DFT results

## ordered In0.5Ga0.5Se0.5Te0.5 in Cm, (100) plane strained biaxially by -0.75%
PBE+D3(BJ) results
lattice constant a: 16.87 Å
lattice constant b: 4.026 Å
lattice constant c: 6.910 Å
density: 5.567 g/cm³
mean distance to the nearest neighbour: 2.613 Å
shortest distance from Se to its first shell of neighbours: 2.512 Å

## Mo2SeTe3 in P3m1, +1.2% biaxial strain in the (0001) plane
rev-vdW-DF2 results
electron effective mass: 0.79 m_e

## α-HgI2 in P42/nmc
rVV10 results
hole mass (harmonic mean over directions): 0.358 m_e
shear modulus (Hill average): 5.20 GPa
Young's modulus (Hill average): 14.19 GPa
elastic constant C11: 30.81 GPa
elastic constant C12: 7.90 GPa
experiment: shear modulus = 5.85 GPa (tetragonal, 293 K, Hill average from single-crystal constants, ultrasonic pulse); HgI2 (phase not stated): hole mass = 1.025 m_e (in the basal plane, polaron mass, at 5 K or lower, cyclotron resonance)

## Ga2NP in P3m1, +2.4% uniaxial strain along [0001], other dimensions held
PBEsol results
remark: without LO-TO splitting
highest zone-center phonon: 537 cm-1

## CrN in I4/mmm, (001) plane strained biaxially by -2.4%
r2SCAN results
magnetic moment: 0.0 μB/atom

## SnC in P63mc
GLLB-SC results
electron effective mass: 0.08 m_e

## HfZrS4 in P-3m1, +2.4% biaxial strain in the (0001) plane
PBE+D3(BJ) results
electron effective mass: 0.79 m_e

## HgSO4 in F-43m
WC results
remark: doubtful
hole mass (harmonic mean over directions): 8.001 m_e

## Hf2CN in C2/m, C2/m order
LDA results
density of states within about 0.4 eV of the Fermi level: 0.209 states/eV per atom

## WMoZn12 in R-3m, -4.5% biaxial strain in the (0001) plane, other dimensions held
PBEsol results
magnetic moment: 0.0 μB/atom

## Co2PdFe in P21/m, (001) plane strained biaxially by -1.5%
PBEsol results
density of states within about 0.2 eV of the Fermi level: 1.062 states/eV per atom
spin polarisation near the Fermi level: -70.12 %
largest spin moment on one atom: 2.571 μB
energy relative to the unstrained cell: 2.451 meV/atom
mean in-plane stress, positive in tension: -2.527 GPa

## SrCdBiF in P4/nmm
PBEsol results
electron effective mass: 0.07 m_e